DFT results

HfTi2InN (P4/mmm) by DFT-r2SCAN -> absolute value of eQV_zz/h at the titanium nucleus 46.1 MHz, highest-frequency Ti NQR line 9.70 MHz, EFG Vzz (In) 3.68 ×10²¹ V/m², EFG asymmetry parameter η at the In site 0.07, absolute value of eQV_zz/h at the indium nucleus 68.7 MHz, highest-frequency In NQR line 11.5 MHz
La2In3Bi3 (Pmmm) by r2SCAN+rVV10 -> smallest indium–indium separation d_min 3.31 Å, shortest In–Bi distance 3.34 Å, shortest La–Bi distance 3.39 Å